[PET-OMat-S (machine-learned potential)] FeNiGe2 [Pmn21], (010) surface, 16.4 Å film: surface energy = 1.8 J/m2
[SevenNet-0 (machine-learned potential)] NbSbO5 [Cmc21, orthorhombic] (remark: doubtful: the cell and its end members may not have kept one structure): energy of mixing from Sb2O5 and Nb2O5 in the Cmcm structure = 26.23 meV/atom